DFT results

Compound; Space group; System; Method; Remark; Result
subsurface interstitial C under the W(110) surface; -; 1.8 C atoms/nm², most stable site up to 2.15 Å deep; rev-vdW-DF2; -; "maximum host-atom displacement 0.68 Å; E_strain(host) 1.76 eV"
a free-standing (110) film of 2 cation layers cut from tetragonal (P42/nmc) HfO2; -; indexed on a 3.6 × 3.6 × 5.2 Å cell, with 2 × (O replaced by 2 F) on each face per 26 Å² cell; r2SCAN+rVV10; "not checked against measurements; the film left that phase as it relaxed, and what it became depends on the search"; cation interlayer relaxation Δd_1,2 vs. bulk (counted from the surface inward, top and bottom averaged) 11.4 %
SiC; P63mc; As on Si's site at the C core of the basal 90° Shockley partial, 4H polytype, Burgers vector 1/3⟨1-100⟩, line along ⟨11-20⟩, glide plane (0001), core structure: glide set, with the double-period reconstruction, one defect per 12.3 Å of line; HSE06 on r2SCAN geometries; not checked against measurements; "lowest-formation-energy charge state in the dislocation core, E_F at midgap 1 e; lowest-formation-energy charge state in the bulk crystal, E_F at midgap 1 e; charge transition level ε(+1/-1) at the dislocation core, relative to the bulk VBM 2.38 eV"
polar orthorhombic (Pca21) ZrO2 with Ge on 3.12% of the cation sites and uncompensated vacancies on 3.12% of the O sites; -; stress-free, one quasi-random Zr31GeO62 cell, uniform polarization reversal through the tetragonal structure; r2SCAN; "the same calculation in r2SCAN+rVV10 missed its lab check; real films switch at far lower fields"; "intrinsic switching field from the maximum slope of the energy path, forward 8.1 MV/cm; backward intrinsic coercive field (maximum-slope estimate from the switching path) 4.9 MV/cm"
titanium-doped Hf₀.₅Zr₀.₅O₂, antipolar orthorhombic phase (Pbca), dopant concentration 9.38% of cation sites; -; fully relaxed, single Zr₁₅Hf₁₄Ti₃O₆₄ SQS; r2SCAN+rVV10; not checked against measurements; "smallest pseudocubic lattice constant 4.982 Å; length of the middle pseudocubic axis 5.044 Å; pseudocubic long-axis length 5.215 Å"
complexation reaction [WO₂(OH)₂(H₂O)₂] + C₂H₄O₂ ⇌ [WO₂(C₂H₄O₂)(OH)₂(H₂O)] + H₂O in aqueous medium; -; ligand, in any protonation state: acetate; ωB97M-V/C-PCM//B3LYP-D4 with no outer waters; not checked against measurements, and ωB97M-V/SMD's mean absolute error on binding constants is 8.1 log units; log K value for the reaction at 25 °C 1.2
gas-phase ion-pair formation e⁻ + ZnH(hmds) → ZnH⁻ + hmds⁺ (rearranged) + e⁻; -; hmds: bis(trimethylsilyl)amido; B2GP-PLYP-D3(BJ)//ωB97X-D3(BJ); not checked against measurements; 0 K thermochemical limit for the reaction 8.97 eV
gas-phase reaction WCl5 + SiH3NHSiH3 → W(N(SiH3)2)Cl4 + HCl; -; "second reactant: a molecular model of an imide bridge; surface modeled: silicon nitride"; PW6B95-D3(BJ)//ωB97X-D3(BJ) (ωB97X-V for some structures); "not checked against measurements; strong spin-orbit coupling is left out"; enthalpy barrier at 298 K with respect to the free reactants on the doublet potential energy surface 19.7 kJ/mol
HCN(ads) → CH(ads) + N(ads) on hexagonal MoSi₂(101̄1) (Si termination); -; -; RPBE//rev-vdW-DF2; not checked against measurements; energy of reaction with all species adsorbed separately 0.04 eV
a-Al₂O₃ with a surface OH coverage of 7.2 per nm²; -; ethanol adsorbed, simulation cell cross-section 1.11 nm²; transition-state theory on HSE06-D3(BJ)//r2SCAN+rVV10; "not checked against measurements; one patch of a glass that a learned potential made; the slab has a lower form"; "E_a(molecular desorption, 250 °C) in the Arrhenius rate law 0.96 eV; common logarithm of k_des in s⁻¹ for the molecularly adsorbed species leaving intact at 150 °C 5.7; common logarithm of k_des in s⁻¹ for the molecularly adsorbed species leaving intact at 250 °C 7.9; common logarithm of k_des in s⁻¹ for the molecularly adsorbed species leaving intact at 350 °C 9.4; common logarithm of k_des in s⁻¹ for the molecularly adsorbed species leaving intact at 450 °C 10.5"
gas-phase reaction Ir(EtCp)(chd) → Ir(CH3)(chd) + cyclo[C(CH2)CHCHCHCH]; -; chd: 1,3-cyclohexadiene; PBE0-D3(BJ); -; "imaginary-mode wavenumber at the first-order saddle point, sign dropped 643 cm⁻¹; d_TS(C–C) of the breaking bond 2.312 Å; TS Ir···C distance (bond cleavage) 2.534 Å; d(Ir–C) at the transition state for the incipient bond 2.69 Å"
interstitial oxygen in amorphous indium gallium zinc oxide (In:Ga:Zn = 10:1:1); -; site giving a peroxo group in the 0 state, bound through one O to two In at 2.09 and 2.24 Å and through the other to Zn at 2.06 Å and In at 2.14 Å, E_F at the CB edge, μ_O taken from ½O₂; r2SCAN; "a learned potential made the glass; not checked against measurements, and a related check on crystals missed; a single hole may be bound too weakly; one site in one model; a lower form of another sort isn't counted"; formation energy at charge -1 0.29 eV